First-principles data

With r²SCAN+rVV10, we obtain for the α-PbO₂ phase of TiO₂ with 2 Ga substituting for Ti and 2 Cl for O per 8-formula-unit cell (energetically preferred among sampled configurations, mechanically free, P1 structure) (remark: not checked against measurements; the α-PbO2-type cell is partly reconstructed; the α-PbO2-type cell's phonons weren't tested) a mean bond length of Ti of 1.917 Å, an effective coordination number of Ti of 4.7, a mean bond length of Ga of 1.916 Å and an effective coordination number of Ga of 4.5.
With r²SCAN+rVV10, we obtain for a rutile-based superlattice of TiO₂ and GeO₂ layered parallel to the (001) plane (7/1 cation-plane stacking, zero stress, C2/m symmetry) (remark: not checked against measurements) a mean bond length of Ti of 1.951 Å, a shortest bond of Ti of 1.900 Å, an effective coordination number of Ti of 5.9, a largest displacement of Ti from its ideal site of 0.08 Å, a mean bond length of Ge of 1.902 Å and a shortest bond of Ge of 1.886 Å.
Calculations on (Al, H) co-doped anatase TiO₂ (2 Al_Ti + 2 H_i in 8 f.u.) (energetically preferred among sampled configurations, mechanically free, P21 structure) with r²SCAN+rVV10 (remark: not checked against measurements) yield a mean bond length of Ti of 1.935 Å, an effective coordination number of Ti of 5.7, a mean bond length of Al of 1.900 Å, an effective coordination number of Al of 5.8, a mean bond length of H of 0.986 Å and an effective coordination number of H of 1.
Calculations on (Sc, H) co-doped anatase TiO₂ (1 Sc_Ti + 1 H_i in 16 f.u.) (Pm-symmetry configuration, lowest in energy of those found, stress σ = 0) with r²SCAN+rVV10 (remark: not checked against measurements) yield a mean bond length of Ti of 1.944 Å, an effective coordination number of Ti of 5.9, a mean bond length of Sc of 2.063 Å, an effective coordination number of Sc of 5.9, a mean bond length of H of 0.975 Å and an effective coordination number of H of 1.
With r²SCAN+rVV10, we obtain for a rutile-based superlattice of TiO₂ and HfO₂ layered parallel to the (100) plane (space group P2, fully relaxed cell, 5/1 cation-plane repeat) (remark: not checked against measurements; the rutile cell can't hold a distortion that may lower it) a mean bond length of Ti of 1.960 Å, a shortest bond of Ti of 1.910 Å, an effective coordination number of Ti of 5.9, a largest displacement of Ti from its ideal site of 0.12 Å, a mean bond length of Hf of 2.055 Å and a shortest bond of Hf of 2.039 Å.
Calculations on rutile TiO2 ((111) film strained 50% of the way to the lattice of WO2, space group C2/c) with r²SCAN+rVV10 (remark: not checked against measurements) yield a mean bond length of Ti of 1.950 Å, a shortest bond of Ti of 1.852 Å, an effective coordination number of Ti of 5.6, a largest displacement of Ti from its ideal site of 0.17 Å and a largest displacement of O from its ideal site of 0.02 Å.
With r²SCAN+rVV10, we obtain for the α-PbO₂ phase of TiO₂ with 1 Ta substituting for Ti and 1 N for O per 8-formula-unit cell (energetically preferred among sampled configurations, mechanically free, P1 structure) (remark: not checked against measurements; the α-PbO2-type cell's phonons weren't tested) a mean bond length of Ti of 1.947 Å, an effective coordination number of Ti of 5.5, a mean bond length of Ta of 1.985 Å and an effective coordination number of Ta of 5.7.
With r²SCAN+rVV10, we obtain for an α-PbO₂-type TiO₂ supercell (16 formula units) containing 2 La on the Ti sublattice and 1 oxygen vacancy (energetically preferred among sampled configurations, mechanically free, P1 structure) (remark: not checked against measurements; the α-PbO2-type cell is partly reconstructed; the α-PbO2-type cell's phonons weren't tested) a mean bond length of Ti of 1.925 Å, an effective coordination number of Ti of 5.2, a mean bond length of La of 2.467 Å and an effective coordination number of La of 7.2.